Calculated properties

InGa2AlSe4 (P3m1); HSEsol; calculated energy gap 1.44 eV
BeCd3S2Se2 (P3m1); DFT (PBEsol); volume 23.6 A^3/atom
Sn2SbNbO6 (Pmm2); DFT (PBE) (remark: doubtful: it includes the strain energy of another functional's geometry); formation energy per atom -1.44 eV/atom
MgZn5O6 (P31m), under biaxial strain of +1% in the (10-10) plane; DFT-LDA; volume 11.4 A^3/atom
Re4S3Se5 (P3m1); DFT-LDA; near-Fermi-level density of states (DOS, window half-width ≈ 0.4 eV) 0.673 states/eV per atom
Li2SrTa2S7 (I4/mmm); r2SCAN+SOC (remark: doubtful: it includes the strain energy of another functional's geometry); formation energy per atom -1.34 eV/atom
CdCuF3 (P2/m); DFT (PBE); average distance from the Cd site to its 6 nearest neighbors 2.272 Å
MgBi2TiO6 (R3); AM05; electron effective mass 0.81 m_0